Calculated properties

compound & space group & functional & formation energy referenced to the Imm2 phases of Mg2Zn3O5 and Mg2Cd3O5 [meV per atom] \\
\hline
Mg2ZnCd2O5 & Cm & GGA-PBEsol & 3.404 \\